Calculated properties

SCAN gives Li₆Ta₂NbO₆ (space group P-31m) (remark: doubtful: it includes the strain energy of another functional's geometry) a ΔE_mix vs. P-3m1 Li₂TaO₂ and P-3m1 Li₂NbO₂ of -1.993 meV atom⁻¹.